Calculations on HfZr2Ti3N6 (C2/m) with rev-vdW-DF2 (remark: doubtful: it includes the strain energy of another functional's geometry) yield an E_mix (ref. HfTiN2 and ZrTiN2, both R-3m) of 0.938 meV/atom.